Computed values

ωB97M-V/SMD//B3LYP-D4 predicts that the intermediate in the aqueous oxidation of the Si-Ge bond of Si(GeH3)2F-GeH3 (a cluster model of SiGe) by HO2⁻ (3 further explicit waters, etchant at 1 mol/L, multistep oxidation; at this point: adduct) has a Si-Ge Wiberg bond order (bond to the leaving group) of 0.93, an intrinsic atomic orbital charge on the central Si of 0.74 e, an intrinsic atomic orbital charge on the leaving Ge of 0.18 e and a Si-O Wiberg bond order (new bond) of 0.45.

ωB97M-V/SMD//B3LYP-D4 predicts that TS1 (aqueous Si–Ge cleavage by NH2O⁻, Si(GeH3)(OH)2-GeH3 cluster model of SiGe) (3 further explicit waters, etchant at 1 mol/L, associative path; at this point: Si-O forms and H transfer) has a Si-Ge Wiberg bond order (bond to the leaving group) of 0.90, an intrinsic atomic orbital charge on the central Si of 1.15 e, an intrinsic atomic orbital charge on the leaving Ge of 0.15 e and a Si-O Wiberg bond order (forming bond) of 0.17.

ωB97M-V/SMD//B3LYP-D4 gives the first transition state in the aqueous cleavage of the Si-Ge bond of Si(OSiH3)(GeH3)2-GeH3 (a cluster model of SiGe under its native oxide) by water (3 further explicit waters, in pure water, direct path with no adduct; at this point: Si-O forms, Si-Ge breaks and H transfer) a Si-Ge Wiberg bond order (bond to the leaving group) of 0.56, an intrinsic atomic orbital charge on the central Si of 0.93 e, an intrinsic atomic orbital charge on the leaving Ge of -0.14 e and a Si-O Wiberg bond order (forming bond) of 0.46.

ωB97M-V/SMD//B3LYP-D4 gives the second transition state in the aqueous oxidation of the Si-Ge bond of SiH2(OH)-Ge(SiH3)3 (a cluster model of SiGe) by H2O2 (3 further explicit waters, etchant at 1 mol/L, multistep oxidation; at this point: 2 H transfers) a Si-Ge Wiberg bond order (bond to the leaving group) of 0.83, an intrinsic atomic orbital charge on the central Si of 0.95 e and an intrinsic atomic orbital charge on the leaving Ge of -0.35 e.